Compound & Symmetry & Functional & Result \\
\hline
rhombohedral HoMg$_2$Co$_9$(10$\bar{1}$1) slab & No. 166 & r²SCAN & surface energy per unit area 1.84 J/m2 \\
tetragonal silicon disulfide & No. 122 & r²SCAN & inverse absorption coefficient α⁻¹ at 30.4 nm from time-dependent density functional theory 320.3 nm; inverse absorption coefficient α⁻¹ at 58.4 nm from time-dependent density functional theory 17.7 nm; reflectivity at 30.4 nm (TDDFT) 0.25 %; reflectivity at 58.4 nm (TDDFT) 12.5 % \\